Calculated properties

aqueous half-reaction [CuBr(H2O)4]⁺ + e⁻ ⇌ [CuBr(H2O)3] + H2O / r2SCAN-D4/SMD//B3LYP-D4 with 12 explicit outer waters (remark: the method's mean absolute error on like measurements is 0.30 V) / standard half-cell reduction potential versus SHE 0.16 V
pair of neutral As and Sb atoms in vacuum, lowest electronic state found, classical scattering by the repulsive part of the potential, Sb striking As at rest, by laboratory energy / scalar-relativistic r2SCAN (remark: not checked against measurements) / nuclear stopping power per unit atomic number density at 263 eV 588 eV Å² / nuclear stopping power per unit atomic number density at 788 eV 1120 eV Å² / nuclear stopping power per unit atomic number density at 2625 eV 2100 eV Å² / nuclear stopping power per unit atomic number density at 7875 eV 3290 eV Å²
a-Si3N4 with an areal density of 4.3 per nm² for NH2 and 4.3 per nm² for NH, reaction C7H5O2* + H* → PhCOOH at a full inhibitor layer of benzoic acid (bound by PhCOOH + NH2* → C7H5O2* + NH3; 4.3 per nm²), 1.16 nm² cell / rev-vdW-DF2//r2SCAN+rVV10 (remark: r2SCAN+rVV10 missed its lab check on layers' densities and losses; its edge-sharing tetrahedra may be unusually reactive; one patch of a glass that a learned potential made; other bonds change too; the slab has a lower form) / reaction energy ΔE, products in the adsorbed state 2.20 eV / ΔE_rxn to the separated products 3.15 eV / desorption energy of the gaseous by-product 0.95 eV
Mo3Si (Pm-3n), interstitial Si / RPBE (remark: not checked against measurements; its lowest form is Si on Mo's site plus Mo interstitial) / effective energy of formation of the defect at 300 °C, stoichiometric crystal 5.88 eV / pair binding energy (positive means attraction) for Si on Mo's site and Mo interstitial 3.07 eV
amorphous InGaZnO4 of low density (5.53 g/cm³) / TASK (remark: a learned potential made the glass; not checked against measurements) / mean electron effective mass, me* 0.314 m0
MoOBr2* dissociation to MoOBr* + Br* over the hexagonal MoSi2(10-11) surface with Si termination / harmonic transition-state theory on optB88-vdW//rev-vdW-DF2 (remark: the same calculation in rev-vdW-DF2 missed its lab check on barriers; the surface itself rearranges) / log10 kb (s⁻¹ per site, unit coverages) at 300 °C 5.7
CH2NH2* → CH2* + NH2* on Al-terminated Al3Ti(110) / RPBE//rev-vdW-DF2 (remark: not checked against measurements) / reaction energy for separately adsorbed reactants and products -0.58 eV
OsF4 + O⁻ channel of DEA to gaseous OsOF4 / PBE0-D3(BJ)//ωB97X-D3(BJ) (remark: not checked against measurements; a ground state's spin is unsure) / thermochemical reaction threshold ΔE(0 K) 3.22 eV
gadolinium-doped HfO2 in the polar Pca2_1 phase, Gd on 12.5% of cation sites with compensating V_O on 3.12% of O sites, stress-free, one quasi-random Hf28Gd4O62 cell / DFT (LDA) (remark: not checked against measurements) / a-axis lattice parameter 5.198 Å / cell parameter b 5.024 Å / lattice constant c 5.071 Å
gaseous TiBr3, name: titanium tribromide / CCSD(T)//ωB97X-D3(BJ) (remark: not checked against measurements; a large triples correction) / adiabatic ionisation energy 8.50 eV
amorphous ternary oxide containing indium and zinc in a mole ratio of 1 to 3, Zn atom (bonded to 4 O; 3.82 Å from the defect) at interstitial H (charge +1; as a hydroxyl; nearest metals Zn at 2.3 Å, Zn at 2.4 Å, Zn at 2.4 Å, Zn at 2.6 Å and Zn at 2.6 Å) / HSE06 on r2SCAN geometries (remark: such values missed their lab check; a learned potential made the glass; the sign means little, as η is near 1) / C_Q(⁶⁷Zn) 18.1 MHz
the gas-phase dissociation GaCp⁺ → Ga⁺ + Cp / ωB97M-V//ωB97X-D3(BJ) (remark: not checked against measurements) / ΔE_diss(0 K) 1.37 eV